Simulation summary

r²SCAN predicts that La3Ir/a-ZrO2 (remark: a learned potential made the glass) has a work function of the parted electrode of 2.70 eV. r2SCAN+rVV10 gives the orthorhombic Bi2SiO5(110)/orthorhombic ZrGeTe4(010) interface a work of separation of 0.259 J/m², a shortest distance across of 2.69 Å and an interface dipole of -0.446 eV. r2SCAN+rVV10 with HSE06 band edges gives SnSe on Bi2Te2Se (remark: unreliable, as it has next to no gap; this method failed a lab check: barrier for holes) a hole barrier from the lower sheet into the upper of -0.866 eV. r2SCAN+rVV10 with HSE06 band edges predicts that I-42d MgGeP2(001) on Fm-3m SnTe(100), fit 2 has a valence offset (film less substrate) of -0.788 eV and a conduction offset (film less substrate) of 1.04 eV. r2SCAN+rVV10 gives Fm-3m ScSe(100) on Pnma Nd2S3(100) a shortest distance across of 2.45 Å and an interface dipole of -1.49 eV. HSE06 + SOC gives In0.375Ga0.625As/GaAs0.6875P0.3125 on GaAs(110) an electron barrier from the first layer into the second of 0.337 eV, a hole barrier from the first layer into the second of 0.297 eV, a calculated first layer's gap of 0.871 eV and a calculated second layer's gap of 1.50 eV. r2SCAN+rVV10 gives the tetragonal TaO2(100)/rhombohedral MgCN2(01-12) interface (remark: this method failed a lab check: work of separation) a work of separation of 1.18 J/m². r2SCAN+rVV10 with HSE06 band edges gives Pnnm Zr2Se(010) on Pnma GeS(100) (remark: this method failed a lab check: a barrier's change between two metals on one substrate) an electron barrier of 0.923 eV and a hole barrier of 0.766 eV. r2SCAN+rVV10 gives the cubic Ca3SnO(110)/B3 BeTe(110) interface a work of separation of 0.864 J/m², a shortest distance across of 2.26 Å and an interface dipole of -1.96 eV. r2SCAN+rVV10 gives the t-ZrO2(001)/tetragonal Cu2HgSiTe4(110) interface a work of separation of 0.405 J/m², a shortest distance across of 1.91 Å and an interface dipole of 0.164 eV. r2SCAN+rVV10 predicts that the orthorhombic ZnSb(100)/cubic Si(110) interface, fit 2 has a work of separation of 1.59 J/m², a shortest distance across of 2.32 Å and an interface dipole of -0.447 eV. r2SCAN+rVV10 gives the cubic Ir(111)/rhombohedral KNdTe2(0001) interface a shortest distance across of 3.37 Å and an interface dipole of 3.22 eV.